Simulation summary

At the rev-vdW-DF2//r2SCAN+rVV10 level, a neutral C atom on P's site in clean (2×2)-reconstructed InP(111)A surface (in-plane supercell area 1.80 nm²) (remark: r2SCAN+rVV10 missed its lab check; a carrier lies partly on the slab's underside) shows a segregation energy from the sixth atomic layer to the second atomic layer (a threefold site), negative if favourable of 0.46 eV and an E(layer 4) − E(layer 6) of 0.11 eV.